[TM] Mg4Hg2STe5 (P3m1): DOS near E_F (about ±0.4 eV) = 0.291 states/eV per atom
[vdW-DF2] TiNbSe2Te2 (C2/m): DOS near E_F (about ±0.4 eV) = 0.746 states/eV per atom
[DFT (PBEsol)] Ta2MoSi2C5 (P3m1), P3m1 chemical order, 36% hetero-pairs: DOS near E_F (about ±0.4 eV) = 0.410 states/eV per atom, energy difference ΔE with respect to the P3m1 arrangement having 43% dissimilar-atom pairs = -31.45 meV/atom
[DFT-LDA] NpSi (P2_1/m): DOS near E_F (about ±0.4 eV) = 2.378 states/eV per atom, maximum site-projected spin moment = 2.829 μ_B
[r2SCAN meta-GGA] NiCo2Al3 (I4/mmm): DOS near E_F (about ±0.4 eV) = 0.323 states/eV per atom, degree of spin polarisation around E_F = 33.37 %, Voigt–Reuss–Hill shear modulus = 110.2 GPa, Hill-averaged Young's modulus = 273.7 GPa, elastic constant C11 = 344.5 GPa, elastic constant C12 = 48.16 GPa
[DFT (PBEsol)] ordered Si1.5Sn0.5C (P3m1), biaxially strained by +1.5% in the (0001) plane, cell otherwise fixed: DOS near E_F (about ±0.4 eV) = 0.126 states/eV per atom, strain energy = 6.137 meV/atom, mean in-plane stress (negative in compression) = 4.174 GPa
[rVV10] HfZrVTe6 (Cm), FM state: DOS near E_F (about ±0.4 eV) = 0.539 states/eV per atom, degree of spin polarisation around E_F = 52.55 %, maximum site-projected spin moment = 1.657 μ_B
[DFT (PBEsol)] IrRh5Al8 (P2/m): DOS near E_F (about ±0.4 eV) = 0.426 states/eV per atom
[M06-SX] Nb3TiSi2Sn2 (P-3m1), P-3m1 chemical order, 5% hetero-pairs: DOS near E_F (about ±0.4 eV) = 0.334 states/eV per atom
[GFN1-xTB (tight binding)] Ge6Si5C3 (Cm), +1% [001] uniaxial strain: DOS near E_F (about ±0.4 eV) = 0.092 states/eV per atom
[DFT-LDA] Hf6Co4Cu5Au (Amm2), at 8 GPa: DOS near E_F (about ±0.4 eV) = 0.697 states/eV per atom
[v2-sregTM] NbMo3Se6Te2 (P3m1), (0001) biaxial strain, ε = +1.6% (remark: doubtful: the average over energy may be far from the value at the Fermi level itself, and can even change the other way): DOS near E_F (about ±0.4 eV) = 0.252 states/eV per atom
[HSE12s] CrTa4ZrB6 (P2/m): DOS near E_F (about ±0.4 eV) = 0.193 states/eV per atom
[MVS] WTiO4 (I41md), +2.4% biaxial strain in the (001) plane (remark: doubtful: the average over energy may be far from the value at the Fermi level itself, and can even change the other way): DOS near E_F (about ±0.4 eV) = 0.462 states/eV per atom
[r2SCAN meta-GGA] ordered VSe1.5Te0.5 (P-6m2): DOS near E_F (about ±0.4 eV) = 0.325 states/eV per atom, degree of spin polarisation around E_F = 10.54 %, maximum site-projected spin moment = 1.190 μ_B
[HSE06 hybrid DFT] Sr4Pd8Bi3Sb (Fmm2), biaxially strained by +3% in the (010) plane, cell otherwise fixed: DOS near E_F (about ±0.4 eV) = 0.296 states/eV per atom, strain energy = 15.37 meV/atom, mean in-plane stress (negative in compression) = 3.107 GPa
[BLYP] AgCu2GaS4 (Pmn2_1), -3% [001] uniaxial strain: DOS near E_F (about ±0.4 eV) = 0.678 states/eV per atom
[r2SCAN meta-GGA] lanthanum diantimonide (P4/nmm): DOS near E_F (about ±0.4 eV) = 0.696 states/eV per atom
[DFT (PBEsol)] HfAuMn (I4mm), same cell size and shape as HfPdMn: DOS near E_F (about ±0.4 eV) = 0.799 states/eV per atom, Voigt–Reuss–Hill shear modulus = 58.63 GPa, Hill-averaged Young's modulus = 158.7 GPa, maximum site-projected spin moment = 3.039 μ_B, ν_H = 0.353
[DFT (PBEsol)] MnRhPt6 (I4/mmm): DOS near E_F (about ±0.4 eV) = 1.155 states/eV per atom, maximum site-projected spin moment = 3.881 μ_B
[r2SCAN meta-GGA] Ba5Ga5Sn (P-6m2), biaxially strained by +2.4% in the (0001) plane, cell otherwise fixed: DOS near E_F (about ±0.4 eV) = 0.355 states/eV per atom, strain energy = 8.312 meV/atom, mean in-plane stress (negative in compression) = 1.612 GPa
[vdW-DF-cx] TaWO5 (C2/c): DOS near E_F (about ±0.4 eV) = 0.333 states/eV per atom
[SOGGA] AgAu5Sn4Sb4 (P-1), at 1 GPa: DOS near E_F (about ±0.4 eV) = 0.384 states/eV per atom
[r2SCAN+rVV10] Hf4NbS8Te2 (P3m1), +1% [11-20] uniaxial strain: DOS near E_F (about ±0.4 eV) = 0.286 states/eV per atom, strain energy = 0.819 meV/atom, tension-positive uniaxial stress = 1.179 GPa